Computed values

rhombohedral Pd$_{3}$InSn$_{2}$Sb$_{6}$ (R$\bar{3}$, #148) by PBEsol+DMFT → largest lasting magnetic moment of any d shell in the paramagnetic regime 0.015 Bohr magnetons, maximum instantaneous local moment of a d shell 0.747 Bohr magnetons, mass enhancement factor 1.004
trigonal Rh$_{4}$NiCu$_{5}$ (P3m1, #156) by GGA-PBEsol → cell volume per atom 12.4 Å^3/atom
rhombohedral GeBi$_{2}$Se$_{2}$Te$_{2}$ (R$\bar{3}$m, #166) by MS-B86bl → electronic density of states near the Fermi level (within about 0.2 eV) 0.415 states/eV per atom
orthorhombic Pb$_{2}$MgS$_{3}$ (Amm2, #38) by SevenNet-0 (machine-learned potential) (remark: without LO-TO splitting) → highest-frequency Γ mode without LO–TO splitting 296 1/cm
triclinic BaSrH$_{2}$Br$_{4}$ (P1, #1), P1 ordering, 58% unlike pairs by GGA-PBEsol → ΔH$_{f}$ -1.74 eV/atom
tetragonal Nb$_{3}$Ru$_{4}$Ti (I4/mmm, #139) by r²SCAN → electronic density of states near the Fermi level (within about 0.2 eV) 0.863 states/eV per atom
tetragonal Sc$_{4}$FeCo (P4/mmm, #123) by GGA-PBEsol → magnetic moment per atom 0.10 Bohr magnetons per atom
tetragonal MgScIn$_{6}$ (P4/mmm, #123) by PET-OMat-S (machine-learned potential) → cell volume per atom 24.2 Å^3/atom
bromoform (CHBr$_{3}$) (P6$_{3}$, #173), pressure: 2 GPa by HSE06+D3 → a-axis lattice constant 6.116 Å, c-axis length 6.680 Å, calculated density 3.879 g/cm³, mean nearest-neighbour (NN) spacing 1.581 Å, distance from carbon to the closest atom in its first coordination shell 1.083 Å, maximum first-shell bond length around carbon 1.083 Å
triclinic C$_{12}$H$_{14}$N$_{4}$O$_{6}$Cd (P$\bar{1}$, #2) by rVV10 → calculated band-gap energy 2.45 eV
tetragonal Ta$_{2}$AuAl (I4/mmm, #139) by PET-MAD-S 1.6 (machine-learned potential) (remark: without LO-TO splitting) → highest-frequency Γ mode without LO–TO splitting 304 1/cm
rhombohedral Ru$_{3}$Ni$_{2}$ (R$\bar{3}$m, #166) by GGA-PBEsol → ΔH$_{f}$ 0.15 eV/atom